{"formula": "rhodium palladium silicide RhPdSi", "sg": "P-62m", "xc": "r2SCAN, from the optical spectrum", "Drude plasma energy ħω_p [eV]": 4.29}